Calculated properties

## Bi2NiRu [#164], (0001) plane strained biaxially by +1.6%
vdW-DF2 results
mean density of states in a window of roughly ±0.2 eV centred on E_F: 0.977 states/eV per atom
strain-induced change in total energy: 3.878 meV/atom
mean biaxial stress (tension positive): 1.530 GPa